* gaseous BCl2(NHtBu)⁺, doublet, cation of: (tert-butylamino)dichloroborane: ωB97X-D3(BJ) zero-point vibrational energy 3.942 eV